r²SCAN predicts that Ca2RhPd in P4/mmm has a mean atomic volume of 20.4 Å³/atom.
r²SCAN+rVV10 predicts that Fr2NaPuI6 in Fm-3m has a mean atomic volume of 46.0 Å³/atom.